LAK with a full core hole on r²SCAN geometries gives an O atom (neighbours Ga at 1.82 Å (which has 4 O), Ga at 1.96 Å (3 O), In at 2.10 Å (5 O); 2.35 Å from the defect) at an O vacancy (charge 0; the missing O was bonded to 1 In and 2 Ga; nearest metals Ga at 1.5 Å, In at 1.9 Å, Ga at 2.4 Å, In at 3.2 Å and Ga at 3.6 Å) in amorphous InGaO_x (In/Ga = 1/2) (remark: such values missed their lab check; a learned potential made the glass) an O K-edge absorption onset shift relative to the same atom without the defect of -0.71 eV and a defect-induced shift of the same atom's O K-edge absorption centroid of -0.07 eV. r²SCAN with a full core hole gives a hydroxyl's O at interstitial H (charge +1) in low-density a-InGaZnO₄ model with ρ = 5.53 g·cm⁻³ (remark: such values missed their lab check; a learned potential made the glass; some sites aren't minima in HSE06; some sites include a lasting rearrangement of the glass) a shift in the O K-edge absorption threshold from that of the same atom with no defect, average of the 7 sites with bonds to 1 gallium and 2 zinc atoms of 1.88 eV, a ΔE_onset(O K-edge), defect minus pristine at the same atom, mean of 6 sites bonded to 2 In of 1.73 eV, a shift in the O K-edge absorption threshold from that of the same atom with no defect, average of the 5 sites with bonds to 2 indium and 1 zinc atoms of 1.87 eV, a ΔE_onset(O K-edge), defect minus pristine at the same atom, mean of 3 sites bonded to 3 In of 1.83 eV, a shift in the O K-edge absorption threshold from that of the same atom with no defect, average of the 4 sites with bonds to 1 indium and 1 gallium atoms of 1.70 eV and an O K-edge XAS onset shift versus the same atom in the defect-free cell, averaged over 3 sites with 1 In, 1 Ga and 1 Zn neighbours of 1.88 eV. r²SCAN with half a core hole gives an O atom (neighbours Zn at 1.98 Å (which has 4 O), Zn at 2.01 Å (4 O), Zn at 2.02 Å (4 O), Zn at 2.14 Å (4 O), Zn at 2.24 Å (4 O); 2.37 Å from the defect) at an O vacancy (charge +2; the missing O was bonded to 4 Zn; nearest metals Zn at 1.7 Å, Zn at 2.4 Å, Zn at 2.7 Å, Zn at 2.9 Å and In at 3.1 Å) in amorphous In-Zn oxide (In:Zn = 1:5) (remark: such values missed their lab check; a learned potential made the glass; includes a lasting rearrangement of the glass) an O K-edge absorption onset shift relative to the same atom without the defect of -0.24 eV and a defect-induced shift of the same atom's O K-edge absorption centroid of -0.81 eV. r²SCAN with a full core hole predicts that an O atom (neighbours Zn at 1.95 Å (which has 4 O), Zn at 1.96 Å (4 O), In at 2.10 Å (3 O), In at 2.51 Å (5 O); 2.86 Å from the defect) at an O vacancy (charge 0; the missing O was bonded to 1 In and 2 Zn; nearest metals In at 1.2 Å, Zn at 1.8 Å, Zn at 1.8 Å, In at 3.4 Å and Zn at 3.5 Å) in amorphous InZnO_x (In/Zn = 1/1) (remark: such values missed their lab check; a learned potential made the glass) has an O K-edge absorption onset shift relative to the same atom without the defect of 0.30 eV and a defect-induced shift of the same atom's O K-edge absorption centroid of -0.15 eV. r²SCAN with half a core hole predicts that an O atom (neighbours Zn at 1.91 Å (which has 4 O), In at 2.04 Å (4 O), In at 2.11 Å (5 O); 2.33 Å from the defect) at an O vacancy (charge 0; the missing O was bonded to 2 In and 2 Zn; nearest metals Zn at 1.5 Å, In at 1.9 Å, In at 2.3 Å, Zn at 2.3 Å and Zn at 3.5 Å) in amorphous 3:1:1 indium-gallium-zinc oxide (remark: such values missed their lab check; a learned potential made the glass; it may ionize in a larger cell) has an O K-edge absorption onset shift relative to the same atom without the defect of -0.32 eV and a defect-induced shift of the same atom's O K-edge absorption centroid of -0.19 eV. LAK with a full core hole on r²SCAN geometries predicts that an O atom (neighbours Ga at 1.94 Å (which has 4 O), Zn at 2.00 Å (5 O), Zn at 2.03 Å (4 O), In at 2.17 Å (5 O); 2.52 Å from the defect) at an O vacancy (charge +2; the missing O was bonded to 1 In, 1 Ga and 2 Zn; nearest metals Ga at 2.2 Å, Zn at 2.2 Å, Zn at 2.3 Å, In at 2.5 Å and Zn at 2.9 Å) in amorphous 1:3:6 indium-gallium-zinc oxide (remark: such values missed their lab check; a learned potential made the glass) has an O K-edge absorption onset shift relative to the same atom without the defect of 0.02 eV and a defect-induced shift of the same atom's O K-edge absorption centroid of -0.16 eV. r²SCAN with half a core hole predicts that an O atom (of a hydroxyl; neighbours Zn at 1.99 Å (which has 4 O), In at 2.30 Å (6 O), In at 2.46 Å (6 O); H at 0.983 Å; 0.98 Å from the defect) at interstitial H (charge +1; as a hydroxyl; nearest metals Zn at 2.4 Å, Zn at 2.6 Å, In at 2.7 Å, In at 2.9 Å and In at 2.9 Å) in amorphous InZnO_x (In/Zn = 2/1) (remark: such values missed their lab check; a learned potential made the glass) has an O K-edge absorption onset shift relative to the same atom without the defect of 2.33 eV and a defect-induced shift of the same atom's O K-edge absorption centroid of 1.41 eV. LAK with a full core hole on r²SCAN geometries gives an O atom (neighbours Ga at 1.84 Å (which has 4 O), Zn at 1.87 Å (4 O), Zn at 1.99 Å (4 O); 2.63 Å from the defect) at an O vacancy (charge +2; the missing O was bonded to 1 Ga and 2 Zn; nearest metals Zn at 2.1 Å, Ga at 2.5 Å, Zn at 2.5 Å, Ga at 2.6 Å and Ga at 3.7 Å) in amorphous Ga-Zn oxide (Ga:Zn = 1:2) (remark: such values missed their lab check; a learned potential made the glass) an O K-edge absorption onset shift relative to the same atom without the defect of 0.06 eV and a defect-induced shift of the same atom's O K-edge absorption centroid of -0.13 eV. r²SCAN with half a core hole gives an O atom (of a hydroxyl; neighbours Ga at 1.85 Å (which has 4 O), Zn at 2.01 Å (5 O); H at 0.966 Å; 0.97 Å from the defect) at interstitial H (charge +1; as a hydroxyl; nearest metals Ga at 2.5 Å, Zn at 2.6 Å, Ga at 2.8 Å, Ga at 3.4 Å and Zn at 3.5 Å) in amorphous GaZnO_x (Ga/Zn = 5/1) (remark: such values missed their lab check; a learned potential made the glass; includes a lasting rearrangement of the glass) an O K-edge absorption onset shift relative to the same atom without the defect of 2.31 eV and a defect-induced shift of the same atom's O K-edge absorption centroid of 1.50 eV. r²SCAN with a full core hole predicts that an O atom (neighbours Ga at 1.81 Å (which has 4 O), Zn at 1.88 Å (4 O), In at 2.15 Å (5 O); 3.6 Å from the defect) at an O vacancy (charge 0; the missing O was bonded to 2 In and 1 Ga; nearest metals In at 1.7 Å, Ga at 1.8 Å, In at 2.6 Å, Zn at 3.7 Å and Ga at 3.8 Å) in amorphous In-Ga-Zn oxide (In:Ga:Zn = 10:1:1) (remark: such values missed their lab check; a learned potential made the glass) has an O K-edge absorption onset shift relative to the same atom without the defect of 0.10 eV and a defect-induced shift of the same atom's O K-edge absorption centroid of 0.12 eV. r²SCAN with a full core hole predicts that an O atom (of a hydroxyl; neighbours Ga at 1.88 Å (which has 4 O), Ga at 1.96 Å (6 O); H at 0.978 Å; 0.98 Å from the defect) at interstitial H (charge +1; as a hydroxyl; nearest metals Ga at 2.4 Å, Ga at 2.5 Å, Ga at 2.5 Å, Ga at 2.6 Å and Ga at 3.0 Å) in glassy Ga₂O₃ (remark: such values missed their lab check; a learned potential made the glass) has an O K-edge absorption onset shift relative to the same atom without the defect of 2.14 eV and a defect-induced shift of the same atom's O K-edge absorption centroid of 0.90 eV. r²SCAN with half a core hole predicts that an O atom (of a hydroxyl; neighbours Ga at 1.91 Å (which has 5 O), In at 2.32 Å (6 O); H at 0.973 Å; 0.97 Å from the defect) at interstitial H (charge +1; as a hydroxyl; nearest metals Ga at 2.4 Å, In at 2.7 Å, Ga at 2.8 Å, Ga at 3.0 Å and In at 3.2 Å) in amorphous InGaO_x (In/Ga = 2/1) (remark: such values missed their lab check; a learned potential made the glass) has an O K-edge absorption onset shift relative to the same atom without the defect of 1.70 eV and a defect-induced shift of the same atom's O K-edge absorption centroid of 0.98 eV. r²SCAN with half a core hole gives an O atom (neighbours Zn at 2.05 Å (which has 4 O), In at 2.15 Å (5 O), In at 2.16 Å (6 O), In at 2.41 Å (6 O); 2.56 Å from the defect) at an O vacancy (charge +2; the missing O was bonded to 3 In and 2 Zn; nearest metals In at 2.3 Å, Zn at 2.5 Å, In at 2.5 Å, Zn at 2.5 Å and In at 2.6 Å) in amorphous 4:1:1 indium-gallium-zinc oxide (remark: such values missed their lab check; a learned potential made the glass; includes a lasting rearrangement of the glass) an O K-edge absorption onset shift relative to the same atom without the defect of -0.75 eV and a defect-induced shift of the same atom's O K-edge absorption centroid of -0.08 eV. r²SCAN with half a core hole gives an O atom (of a hydroxyl; neighbours In at 2.26 Å (which has 5 O), In at 2.26 Å (6 O), In at 2.30 Å (5 O); H at 1.020 Å; 1.02 Å from the defect) at interstitial H (charge +1; as a hydroxyl; nearest metals In at 2.6 Å, In at 2.6 Å, In at 2.6 Å, In at 2.8 Å and Zn at 2.8 Å) in amorphous InZnO_x (In/Zn = 5/1) (remark: such values missed their lab check; a learned potential made the glass; includes a lasting rearrangement of the glass) an O K-edge absorption onset shift relative to the same atom without the defect of 1.82 eV and a defect-induced shift of the same atom's O K-edge absorption centroid of 1.59 eV. LAK with a full core hole on r²SCAN geometries predicts that a hydroxyl's O at interstitial H (charge +1) in amorphous GaZnO_x (Ga/Zn = 2/1) (remark: such values missed their lab check; a learned potential made the glass; some sites include a lasting rearrangement of the glass) has a ΔE_onset(O K-edge), defect minus pristine at the same atom, mean of 12 sites bonded to 2 Ga of 1.69 eV, a shift in the O K-edge absorption threshold from that of the same atom with no defect, average of the 10 sites with bonds to 1 gallium and 1 zinc atoms of 1.62 eV, a shift in the O K-edge absorption threshold from that of the same atom with no defect, average of the 8 sites with bonds to 1 gallium and 2 zinc atoms of 2.09 eV, a shift of the intensity-weighted mean energy of the oxygen K-edge absorption from the same atom's defect-free value, averaged across 32 sites of 0.90 eV, a shift of the intensity-weighted mean energy of the oxygen K-edge absorption from the same atom's defect-free value, minimum over 32 sites of 0.39 eV and an O K-edge absorption centroid shift relative to the same atom without the defect, maximum over 32 sites of 1.38 eV. LAK with a full core hole on r²SCAN geometries predicts that the O atom (of those within 4 Å) whose 1s level changes most at an O vacancy (charge 0) in amorphous 1:2:1 indium-gallium-zinc oxide (remark: such values missed their lab check; a learned potential made the glass; some sites include a lasting rearrangement of the glass) has a shift in the O K-edge absorption threshold from that of the same atom with no defect, average of the 4 sites with bonds to 1 indium and 2 gallium atoms of -0.29 eV, an O K-edge XAS onset shift versus the same atom in the defect-free cell, averaged over 9 sites with 1 In, 1 Ga and 1 Zn neighbours of -0.24 eV, an O K-edge XAS onset shift versus the same atom in the defect-free cell, averaged over 3 sites with 1 In, 1 Ga and 2 Zn neighbours of -0.43 eV, a shift of the intensity-weighted mean energy of the oxygen K-edge absorption from the same atom's defect-free value, averaged across 32 sites of 0.00 eV, a shift of the intensity-weighted mean energy of the oxygen K-edge absorption from the same atom's defect-free value, minimum over 32 sites of -0.38 eV and an O K-edge absorption centroid shift relative to the same atom without the defect, maximum over 32 sites of 0.76 eV. r²SCAN with half a core hole gives an O atom (neighbours Zn at 2.04 Å (which has 4 O), Zn at 2.08 Å (4 O), In at 2.19 Å (4 O), In at 2.20 Å (6 O); 2.49 Å from the defect) at an O vacancy (charge +2; the missing O was bonded to 4 In; nearest metals In at 2.4 Å, In at 2.4 Å, In at 2.5 Å, In at 2.7 Å and Zn at 3.0 Å) in amorphous InZnO_x (In/Zn = 1/2) (remark: such values missed their lab check; a learned potential made the glass; the structure isn't a minimum in HSE06) an O K-edge absorption onset shift relative to the same atom without the defect of 0.13 eV and a defect-induced shift of the same atom's O K-edge absorption centroid of -0.43 eV. LAK with a full core hole on r²SCAN geometries gives an O atom (neighbours Zn at 1.94 Å (which has 3 O), Zn at 1.97 Å (3 O), Zn at 2.01 Å (4 O), Zn at 2.06 Å (4 O); 3.24 Å from the defect) at an O vacancy (charge 0; the missing O was bonded to 2 In and 2 Zn; nearest metals In at 1.3 Å, Zn at 2.1 Å, In at 2.4 Å, Zn at 3.1 Å and Zn at 3.1 Å) in amorphous 2:1:3 indium-gallium-zinc oxide (remark: such values missed their lab check; a learned potential made the glass) an O K-edge absorption onset shift relative to the same atom without the defect of -0.23 eV and a defect-induced shift of the same atom's O K-edge absorption centroid of 0.13 eV. r²SCAN with a full core hole predicts that an O atom (neighbours Ga at 1.98 Å (which has 5 O), In at 2.03 Å (4 O), In at 2.16 Å (5 O); 2.78 Å from the defect) at an O vacancy (charge +2; the missing O was bonded to 1 In and 2 Ga; nearest metals In at 2.4 Å, Ga at 2.9 Å, In at 3.3 Å, Ga at 3.4 Å and Ga at 3.5 Å) in amorphous InGaO_x (In/Ga = 1/1) (remark: such values missed their lab check; a learned potential made the glass; includes a lasting rearrangement of the glass) has an O K-edge absorption onset shift relative to the same atom without the defect of -1.07 eV and a defect-induced shift of the same atom's O K-edge absorption centroid of -0.17 eV.